First-principles data

compound	space group	method	bulk modulus [GPa]
CrReO6	P4/mmm, No. 123	CHGNet 0.3.0 (machine-learned potential)	154